DFT results

Task: estimate the MACE-MPA-0 (machine-learned potential) result for a nanosheet of Cl6 Co1 Cr1 (+1% uniaxial strain along the shortest lattice vector).
Answer: energy relative to the unstrained cell 0.037 meV/atom and uniaxial stress, positive in tension 0.132 N/m

Q: What does r2SCAN meta-GGA give for Sn2ZrTiO6 (Pmm2) (remark: without LO-TO splitting)?
A: The top optical phonon is 793 cm-1.

Q: What does DFT (PBE) give for O5 Sn1 W1 (Pmn21, no. 31) (+3% [100] uniaxial strain, lateral dimensions fixed)?
A: The computed smallest direct gap is 1.220 eV.

Q: What does TPSS give for B1 Ga1 N1 P1 (Cm, no. 8)?
A: The computed band gap is 0.0 eV.

Q: What does r2SCAN meta-GGA give for TiGeSiO6 (P2) (-3% uniaxial strain along [010], other dimensions held)?
A: The mean distance to the nearest neighbour is 1.665 Å, the shortest distance from Si to its first shell of neighbours is 1.603 Å and the longest distance from Si to its first shell of neighbours is 1.609 Å.

Task: estimate the PBE+D3(BJ) result for S1 Se3 Sn1 V1 (Pm, no. 6).
Answer: density of states within about 0.2 eV of the Fermi level 0.511 states/eV per atom, spin polarisation near the Fermi level 52.51 % and largest spin moment on one atom 0.872 μB

Q: What does DFT (PBEsol) give for Al4 As5 Ga1 (Cm, no. 8)?
A: The hole mass (harmonic mean over directions) is 0.203 m_e.

Q: What does SevenNet-l3i5 (machine-learned potential) give for Al1 Au1 Ga1 (F-43m, no. 216) (in the unit cell of CuGaAl)?
A: The bulk modulus is 184 GPa.